First-principles data

We ran DFT-r2SCAN on Ba on Hf's site next to interstitial Li in monoclinic HfO2 (P21/c) (charge -1, atom: Li with 5 O at 1.83 to 2.27 Å and 4 Hf at 2.62 to 2.78 Å, part of the defect) and found that its ground-state partial charge on lithium from Bader analysis is 0.82 e. When a (01-12)-oriented surface of TaN (tantalum nitride) (#187) (WC-type structure, 16.3 Å slab, cut between atomic planes 0.42 Å apart, with N outermost on one side and Ta on the other, reconstructed in a cell of 2.94 × 11.69 Å, on the side cut with N outermost, for the N atom 1.18 Å below the outermost atom) is calculated with DFT-r2SCAN (remark: r2SCAN probably overstates the clean faces' magnetism), the q$_{Bader}$ is -1.68 e, the d$_{min}$(N-Ta) is 2.203 angstrom and the local magnetic moment is 0.00 Bohr magnetons.